Simulation summary

1. glassy InGaZnO4, O atom (bonded to 1 Ga and 3 Zn; 2.96 Å from the defect) at an O vacancy holding one H (charge +1; as H on metal; the missing O was bonded to 2 In, 1 Ga and 1 Zn; nearest metals Ga at 1.7 Å, In at 2.4 Å, Zn at 2.6 Å, In at 2.8 Å and Zn at 3.2 Å): DFT (r2SCAN) (remark: not checked against measurements; a learned potential made the glass; without the cell's charged background, about 0.2 eV higher per unit of positive charge; with the core hole its sign may differ) initial-state ΔBE(O 1s) vs. the O mean in the defect-free film 0.41 eV, O 1s binding energy shift in the initial-state approximation, relative to the same atom without the defect -0.05 eV
2. amorphous In-Ga-Zn oxide (In:Ga:Zn = 2:1:1), O atom (bonded to 2 In and 1 Ga; 3.45 Å from the defect) at an O vacancy holding two H (charge +2; as one H on metal and a hydroxyl; the missing O was bonded to 3 In; nearest metals In at 1.9 Å, In at 2.1 Å, In at 2.3 Å, In at 3.1 Å and Ga at 3.3 Å): DFT (r2SCAN) (remark: not checked against measurements; a learned potential made the glass; without the cell's charged background, about 0.2 eV higher per unit of positive charge; with the core hole its sign may differ) initial-state ΔBE(O 1s) vs. the O mean in the defect-free film -0.26 eV, O 1s binding energy shift in the initial-state approximation, relative to the same atom without the defect 0.05 eV